Within HSE06, a (010) surface slab of ScHf5C6 (~10 Å thick ({110} of the parent cubic lattice), outermost Hf replaced by Ti) is found to have an electronic density of states near the Fermi level (within about 0.2 eV) of 0.309 states/eV per atom.
TaCo2NiSi5 (space group P3m1) was studied in PBEsol, where its electronic density of states near the Fermi level (within about 0.2 eV) equals 0.215 states/eV per atom, its modulus of rigidity (Hill average) equals 75.32 GPa, its E_VRH equals 199.6 GPa, its c11 equals 312.2 GPa, its c12 equals 126.1 GPa and its c13 equals 132.5 GPa.
The (10-10) surface of Li2IrSi3 (space group P63/mmc) (8.6 Å film) was studied in HSE06, where its electronic density of states near the Fermi level (within about 0.2 eV) equals 0.177 states/eV per atom.
Within r²SCAN, the (11-20) face of trigonal HfTiAsP (space group P-3m1, #164) (t_film = 3.6 Å) (remark: doubtful) is found to have an electronic density of states near the Fermi level (within about 0.2 eV) of 0.525 states/eV per atom.
The (100) face of orthorhombic Pt2PdB (space group Cmcm, #63) (t_film = 8.4 Å) was studied in mBEEF, where its electronic density of states near the Fermi level (within about 0.2 eV) equals 0.549 states/eV per atom.
The (010) face of monoclinic La3PSe2 (space group C2/m, #12) (t_film = 12.7 Å) was studied in r²SCAN, where its electronic density of states near the Fermi level (within about 0.2 eV) equals 0.514 states/eV per atom.
The (010) face of monoclinic CoCu4Al5 (space group C2/m, #12) (t_film = 8.0 Å) was studied in r²SCAN (remark: doubtful), where its electronic density of states near the Fermi level (within about 0.2 eV) equals 0.443 states/eV per atom.
Ti4AlSiC2 (space group P-6m2) was studied in HSE06, where its electronic density of states near the Fermi level (within about 0.2 eV) equals 0.293 states/eV per atom.
The (10-10) surface of YSc2S3 (space group P-3m1) (12.9 Å film) was studied in r²SCAN, where its electronic density of states near the Fermi level (within about 0.2 eV) equals 0.521 states/eV per atom.
Within r²SCAN-L, tetragonal Hf3Zr2CN4 (space group I4/mmm, #139) is found to have an electronic density of states near the Fermi level (within about 0.2 eV) of 0.280 states/eV per atom.
Within r²SCAN, the (100) face of tetragonal YRhPO (space group P4/nmm, #129) (t_film = 7.8 Å) is found to have an electronic density of states near the Fermi level (within about 0.2 eV) of 0.201 states/eV per atom.
Within HSEsol, the (110) face of monoclinic Pd8Si2P (space group C2/m, #12) (t_film = 3.9 Å) is found to have an electronic density of states near the Fermi level (within about 0.2 eV) of 0.369 states/eV per atom.
The (101) face of tetragonal Y5PtAu4 (space group P4/mmm, #123) (t_film = 3.5 Å) was studied in HSE12s, where its electronic density of states near the Fermi level (within about 0.2 eV) equals 1.171 states/eV per atom.
The (10-10) face of hexagonal Mg3Y3AgZn2 (space group P-62m, #189) (t_film = 19.4 Å) was studied in LDA, where its electronic density of states near the Fermi level (within about 0.2 eV) equals 1.056 states/eV per atom.
The (100) face of tetragonal SrLa4Te5 (space group I4/mmm, #139) (t_film = 6.8 Å) was studied in r²SCAN, where its electronic density of states near the Fermi level (within about 0.2 eV) equals 0.526 states/eV per atom.
Within r²SCAN, the (11-20) face of rhombohedral Y4N3 (space group R-3m, #166) (t_film = 5.2 Å) is found to have an electronic density of states near the Fermi level (within about 0.2 eV) of 0.677 states/eV per atom.
Within PBEsol, the (110) face of tetragonal Co4Pt5Zn (space group P4/mmm, #123) (t_film = 7.6 Å) is found to have an electronic density of states near the Fermi level (within about 0.2 eV) of 1.271 states/eV per atom, a near-E_F spin polarization of -61.59 % and a maximum site-projected spin moment of 2.044 μB.
The (311) surface of L12 Pt3Sn (space group Pm-3m) (7.2 Å film) was studied in HSE06, where its electronic density of states near the Fermi level (within about 0.2 eV) equals 0.483 states/eV per atom.
The (11-20) face of NiAs-type IrSb (t_film = 12.0 Å) was studied in HSE06, where its electronic density of states near the Fermi level (within about 0.2 eV) equals 0.314 states/eV per atom.
Within HSE06, the (110) face of monoclinic W4B3 (space group C2/m, #12) (t_film = 11.8 Å) is found to have an electronic density of states near the Fermi level (within about 0.2 eV) of 0.345 states/eV per atom.
tetragonal NbW2Mo4 (space group I4mm, #107) was studied in r²SCAN+SOC, where its electronic density of states near the Fermi level (within about 0.2 eV) equals 0.388 states/eV per atom.
The (010) face of orthorhombic TiMoAl2 (space group Imm2, #44) (t_film = 10.5 Å) was studied in PBEsol, where its electronic density of states near the Fermi level (within about 0.2 eV) equals 0.688 states/eV per atom.
Within HSE06, the (100) face of orthorhombic Y3Cu2 (space group Cmmm, #65) (t_film = 6.6 Å) is found to have an electronic density of states near the Fermi level (within about 0.2 eV) of 0.815 states/eV per atom.
The (010) face of orthorhombic TiRu3P2 (space group Pmc2_1, #26) (t_film = 13.6 Å) was studied in LDA (remark: doubtful: the average over energy may be far from the value at the Fermi level itself, and can even change the other way), where its electronic density of states near the Fermi level (within about 0.2 eV) equals 0.513 states/eV per atom.